Computed values

Calculations on Al-site Sn in Ti$_5$Al$_2$C$_3$ MAX phase (1 in every 8 substituted) with r2SCAN yield an average DOS within approximately ±0.4 eV of the Fermi level of 0.315 states/eV per atom. With HSE06, we obtain for a neutral vacant Zr site (next to 3 Se and 3 Te) in ZrPtSe$_2$Te$_2$ (P3m1) (cell size N$_{atoms}$ = 36) an average DOS within approximately ±0.4 eV of the Fermi level of 0.237 states/eV per atom. With HSE12s, we obtain for a (10$\bar{1}$0)-oriented NbMo$_6$ surface (R$\bar{3}$) (6.8 Å thick film) an E$_{vac}$ − E$_F$ of 4.3 eV. With HSE06, we obtain for In substituting for Cd (site 3 of 3) in Rb2Cd5As4 (Cmcm) (1 in 20) a calculated HOMO-LUMO gap of 0.000 eV.